First-principles data

Calculations on molybdenum replacing one silicon atom in the outermost layer of the (0001) surface of Ti5Si3 terminated by silicon and titanium with rev-vdW-DF2 yield a height h of Mo above the top atoms of the bare surface of -0.01 angstrom, a shift of Mo from its lattice site of 0.06 angstrom, a Mo–Ti nearest-neighbour distance of 2.43 angstrom, a q_Bader(Mo) of -1.11 e and a largest host-lattice atomic displacement u_max of 0.27 angstrom.